[r²SCAN+rVV10] Co1 Mo2 Ni1 Ti8 (space group #139): E_f = -0.1 eV per atom
[SCAN] Ir1 Pt1 Rh1 Ti1 (space group #47), +3% uniaxial strain along [100], other dimensions held: computed band gap E_g = 0.0 eV
[DFT (r2SCAN)] Co1 Ge2 Ir1 Lu1 (space group #119), -1.5% biaxial strain in the (001) plane: DOS near E_F (about ±0.2 eV) = 0.345 states/eV per atom, energy difference ΔE with respect to the unstrained lattice = 6.527 meV/atom, mean in-plane stress (negative in compression) = -4.379 GPa
[DFT-PBEsol] Al2 Cr3 Mn1 (space group #99), on the lattice of Cr3MnGa2 (remark: without LO-TO splitting): highest optical phonon frequency at Γ = 420 cm⁻¹
[DFT (LDA)] Mg2 S1 Se1 (space group #115), 1 + 1 superlattice: computed band gap E_g = 2.7 eV
[PBEsol+D3] Ca1 Sn4 (space group #139): E_f = -0.2 eV per atom
[v2-sregTM] Au1 Ta4 (space group #69): DOS near E_F (about ±0.2 eV) = 0.939 states/eV per atom
[MACE-MPA-0 (machine-learned potential)] B1 Ga2 N5 Sc2 (space group #44): E_f = -0.8 eV per atom
[MS-PBEl] Bi2 Cl1 In1 Se2 Te2 (space group #8) (remark: doubtful: it includes the strain energy of another functional's geometry): E_f = -0.3 eV per atom
[hybrid DFT (HSE06)] Cl1 F2 Li3 (space group #164): E_f = -2.6 eV per atom
[MN15-L] Ir3 Ni1 (space group #221): mean magnitude of the group velocity on the Fermi surface = 5.071 10⁵ m/s, spin polarization near the Fermi level = -21.81 %, maximum site-projected spin moment = 1.052 Bohr magnetons
[DFT-PBEsol] Al2 C2 Hf3 Ta1 (space group #156): E_f = -0.7 eV per atom
[PET-OMAD-S (machine-learned potential)] Ge3 Ti2 Zn1 (space group #38), -1% biaxial strain in the (100) plane: volume = 15 Å3/atom
[r²SCAN+rVV10] Mg2Cd2S3Se (space group R3m): E_f = -1.2 eV per atom
[DFT (r2SCAN)] Pt5 Sn1 (space group #2): volume = 16 Å3/atom
[PET-OMat-S (machine-learned potential)] Ge1 Se3 Sr2 (space group #164): bulk modulus K = 45 GPa
[GFN1-xTB (tight binding)] Pb4 S1 Se2 Te1 (space group #10), -1.6% biaxial strain in the (001) plane: volume = 26 Å3/atom
[DFT (r2SCAN)] O8 Sr6 Zr1 (space group #225), at 4 GPa (remark: without LO-TO splitting): highest optical phonon frequency at Γ = 583 cm⁻¹
[DFT-PBEsol] Ag1 Rh2 Ti3 (space group #123) (remark: without LO-TO splitting): highest optical phonon frequency at Γ = 285 cm⁻¹
[hybrid DFT (HSE06)] Cs2 O2 S2 W1 (space group #15): largest normal-mode wavenumber at the simulation cell's Brillouin-zone center = 924.1 cm⁻¹
[hybrid DFT (HSE06)] Mo1 Se4 Zr1 (space group #12): magnetic moment per atom = 0.3 μB/atom
[DFT (r2SCAN)] Cd3 Hg1 S2 Te2 (space group #156): E_f = -0.5 eV per atom
[SG4] Al3 Ti1 (space group #47): DOS near E_F (about ±0.2 eV) = 0.543 states/eV per atom, unscreened plasma energy averaged over polarisation directions = 4.029 eV, direction-averaged resistivity scaling figure of merit (ρ_0λ) = 14.80 10⁻¹⁶ Ω m²
[PET-OMat-S (machine-learned potential)] Nb1 Ta10 V1 (space group #12): G_VRH = 33.16 GPa, isotropic Young's modulus in the Voigt–Reuss–Hill (VRH) scheme = 93.86 GPa, Poisson's ratio from the Hill-averaged bulk and shear moduli = 0.415, aggregate compressional wave velocity V_P = 3.894 km/s, isotropic aggregate V_S = 1.483 km/s, Debye temperature from elastic wave velocities = 191.4 K
[HSEsol] Al5 P4 Sb1 (space group #160), +1% biaxial strain in the (0001) plane, other dimensions held: computed smallest direct gap = 1.311 eV
[hybrid DFT (HSE06)] Au4 Pt1 (space group #87), +1.5% biaxial strain in the (100) plane: DOS near E_F (about ±0.2 eV) = 0.265 states/eV per atom, energy difference ΔE with respect to the unstrained lattice = 3.041 meV/atom, mean in-plane stress (negative in compression) = 1.480 GPa
[DFT (LDA)] As2 Cd1 P2 Pb1 Sr4 (space group #6): volume = 27 Å3/atom
[DFT (LDA)] Al1 As1 P1 Sb1 (space group #115): lowest optical phonon frequency at Γ (imaginary shown as negative) = -83.34 cm⁻¹
[DFT-PBEsol] Al3 Ti4 (space group #191), +3% shear strain between [1-100] and [0001]: lowest optical phonon frequency at Γ (imaginary shown as negative) = 159.7 cm⁻¹
[mBJ] Al1 In2 N4 Sc1 (space group #65): computed smallest direct gap = 2.131 eV
[DFT (r2SCAN)] Bi1 Br6 Rb1 Sr1 (space group #149): m_e* = 1.06 m_e
[DFT (LDA)] Mg2Zn4S2Te3Se (space group C2): harmonic average of the effective mass of holes over crystal directions = 0.292 m_e, energy of mixing ΔE_mix (reference states: MgZn2SSe2 and MgZn2STe2, both in space group Imm2) = -1.09 meV/atom